| Formula | Space group | System | lab value | Theory | Result |
|---|---|---|---|---|---|
| CsSnVSe4 | P-1 | - | - | r2SCAN+rVV10 | mass density 4.53 g/cm3; energy of cohesion 3.73 eV per atom |
| ReCl3 | R32 | - | ReCl3 (R-3m): cohesive energy 3.65 eV per atom (heats of formation); ReCl3 (hexagonal, R-3m): density 4.81 g/cm³ | r2SCAN+rVV10 | mass density 4.38 g/cm3; decomposition energy (negative if stable) 64 meV/atom; energy of cohesion 3.84 eV per atom |
| BaFe4O7 | P-31c, trigonal | - | - | r2SCAN+U | mass density 4.91 g/cm3; decomposition energy (negative if stable) -9 meV/atom |
| KCu5S4 | P-4m2, tetragonal | - | - | DFT-r2SCAN | mass density 4.66 g/cm3; decomposition energy (negative if stable) 5 meV/atom; energy of cohesion 3.69 eV per atom; N(EF) 0.57 per eV per atom |
| CsBiTe2 | R-3m, rhombohedral | - | - | r2SCAN+rVV10 | mass density 6.14 g/cm3; decomposition energy (negative if stable) -30 meV/atom; energy of cohesion 2.83 eV per atom |
| Mn2GaS4 | Fd-3m, cubic | - | - | DFT-r2SCAN | mass density 3.84 g/cm3; decomposition energy (negative if stable) 35 meV/atom; energy of cohesion 3.93 eV per atom; N(EF) 0.33 per eV per atom |
| Ag3Cu2Au3S4 | R-3m | - | - | DFT-r2SCAN | mass density 8.28 g/cm3; energy of cohesion 3.36 eV per atom |
| L12 Mn3Pt | Pm-3m | - | - | DFT-PBE | mass density 11.59 g/cm3; decomposition energy (negative if stable) 35 meV/atom; energy of cohesion 4.52 eV per atom; N(EF) 0.73 per eV per atom |
| CsMnVO4 | F-43m, cubic | - | - | r2SCAN+U | mass density 3.27 g/cm3; decomposition energy (negative if stable) 31 meV/atom |
| MgGa2SiN4 | Cmc21 | - | - | DFT-PBE | mass density 4.56 g/cm3; decomposition energy (negative if stable) 43 meV/atom; energy of cohesion 4.81 eV per atom |
| LiAgTa2O6 | I4/mmm | - | - | DFT-r2SCAN | mass density 8.31 g/cm3; decomposition energy (negative if stable) 31 meV/atom; energy of cohesion 6.30 eV per atom |
| Mg7Ag | C2/m, monoclinic | - | - | DFT-r2SCAN | mass density 2.73 g/cm3; decomposition energy (negative if stable) 48 meV/atom; energy of cohesion 1.88 eV per atom; N(EF) 0.34 per eV per atom |
| RbMn2AlO6 | C2/m, monoclinic | - | - | r2SCAN+rVV10 | mass density 3.81 g/cm3; decomposition energy (negative if stable) 6 meV/atom; energy of cohesion 5.29 eV per atom |
| LaZnSn | P-6m2, hexagonal | - | - | DFT-r2SCAN | mass density 6.77 g/cm3; decomposition energy (negative if stable) 33 meV/atom; energy of cohesion 3.62 eV per atom; N(EF) 0.45 per eV per atom |
| Li5CuO4 | P2/c, monoclinic | spin-restricted | - | DFT-r2SCAN | mass density 3.10 g/cm3; energy of cohesion 4.02 eV per atom |
| Li2UO4 | C2/m | - | - | DFT-r2SCAN | mass density 5.96 g/cm3; decomposition energy (negative if stable) 21 meV/atom; energy of cohesion 5.75 eV per atom |
| TaVP | Pnma, orthorhombic | - | - | DFT-r2SCAN | mass density 10.55 g/cm3; energy of cohesion 6.25 eV per atom; N(EF) 0.572 per eV per atom |
| Al2SiO4F2 | Cm, monoclinic | - | Al2SiO4F2 (topaz, Pnma): density 3.56 g/cm³ (white variety) | DFT-r2SCAN | mass density 3.50 g/cm3; decomposition energy (negative if stable) 50 meV/atom; energy of cohesion 6.15 eV per atom |
| Mg2GeTeBr4 | R-3m, rhombohedral | - | - | r2SCAN+rVV10 | mass density 4.31 g/cm3; decomposition energy (negative if stable) 10 meV/atom; energy of cohesion 3.31 eV per atom |
| CaCuO2Br | Cmcm, orthorhombic | - | - | r2SCAN+rVV10 | mass density 4.24 g/cm3; energy of cohesion 4.48 eV per atom |
| CsCl-type ScCu | - | - | - | DFT-PBE | mass density 5.21 g/cm3; decomposition energy (negative if stable) -48 meV/atom; energy of cohesion 4.11 eV per atom; N(EF) 0.66 per eV per atom |
| LiNiVF6 | P42nm, tetragonal | - | - | DFT-r2SCAN | mass density 3.96 g/cm3; decomposition energy (negative if stable) -9 meV/atom; energy of cohesion 4.73 eV per atom |
| Tl2MgO2 | P-3m1, trigonal | - | - | r2SCAN+rVV10 | mass density 9.38 g/cm3; decomposition energy (negative if stable) 102 meV/atom; energy of cohesion 3.96 eV per atom |
| CaMn2P2 | P-3m1, trigonal | - | - | DFT-r2SCAN | mass density 3.60 g/cm3; decomposition energy (negative if stable) -143 meV/atom; energy of cohesion 4.05 eV per atom |